Computed values

Within r²SCAN, WRu₃ (Imm2) is found to have a mean interband ε2 from 800 to 2500 nm of 57.